First-principles data

Crystal, System, Functional, Remark, Result
SiO2 on 4H-SiC(0001) and (000-1), C atom (bonded to 1 C at 1.51 Å and 3 Si at 1.94 to 1.98 Å; 1.6 Å from the defect's centre; 6.3 Å into the 4H-SiC from the interface at the Si face (0001) of 4H-SiC) at a Si vacancy (charge +2; 5.8 Å into the 4H-SiC from the interface at the Si face (0001) of 4H-SiC) in a stack, HSE06 ΔSCF, atoms' shifts narrowly missed their lab check; one small model of the interface; atoms move off their sites, change in the same atom's C 1s binding energy on introducing the defect 1.87 eV
"dehydrated amorphous SiO2 with strained, exposed Si sites and 1.4 free OH/nm²", "C atom (bonded to 2 H, O and C; one of 4 alike) of intact adsorbed Si(OEt)4, areal coverage of 0.69 per square nanometer", HSE06 ΔSCF on r2SCAN+rVV10 geometries, "not checked against measurements; one small patch, and a learned potential made the glass; the surface is metastable, as it has a lower form; at best metastable, as a reacted form is lower", "shift in C 1s binding energy relative to C bonded to 2 H, O and C in gas-phase Si(OEt)4 (TEOS) 0.41 eV"
bare α-Al2O3(1-102), "C atom (in C2H3O2; bonded to 2 O and C) of reacted acetic acid (split into C2H3O2 (on Al) and H (on O)), coverage 0.82 per nm²", HSE06 ΔSCF on r2SCAN+rVV10 geometries, "not checked against measurements; other products may be lower; less sure, as electrons probably drifted into a level that the hole pulls down", C 1s binding energy shift relative to C bonded to 2 O and C in gas-phase AcOH -0.64 eV
F-terminated m-HfO2(-111) (18.3 F nm⁻²), "C atom (bonded to 3 H and Al; one of 2 alike) of intact adsorbed AlMe2Cl, areal coverage of 0.76 per square nanometer", r2SCAN ΔSCF on r2SCAN+rVV10 geometries, "not checked against measurements; the surface is metastable, as it has a lower form; a bond of the surface opens", C 1s BE shift from the vapor-phase Me2AlCl value for C with bonds to 3 H and Al -1.07 eV; C 1s initial-state shift with respect to C bound to 3 H and Al in the gas-phase AlMe2Cl molecule -0.17 eV; relaxation part of the C 1s core-level binding-energy shift relative to C with 3 H and Al neighbors in isolated gas-phase (CH3)2AlCl -0.90 eV
adsorbate-free β-Si3N4(0001), "C atom (in C3H7O; bonded to H, O and 2 C) of reacted AlMe2(OiPr) (split into Al (on N), 2 × CH3 (on Si) and C3H7O (on Si)), areal coverage of 0.67 per square nanometer", PBEsol ΔSCF on r2SCAN+rVV10 geometries, "not checked against measurements; the surface is metastable, as it has a lower form; other products may be lower", "C 1s XPS chemical shift vs. C bonded to H, O and 2 C in gaseous dimethylaluminium isopropoxide 0.29 eV"
"bare Si(111), with adatoms and rest atoms (2×2)", "C atom (in C5H7O2; bonded to O and 2 C; one of 2 alike) of reacted acetylacetone (enol) (split into C5H7O2 (on Si) and H (on Si)), areal coverage of 0.65 per square nanometer", PBEsol ΔSCF on r2SCAN+rVV10 geometries, "not checked against measurements; the real surface's full reconstruction is left out; other products may be lower; less sure, as electrons probably drifted into a level that the hole pulls down", "core-level C 1s binding-energy shift relative to C bonded to O and 2 C in gaseous Hacac, C-O 1.25 Å, C-C 1.43 to 1.50 Å -1.88 eV"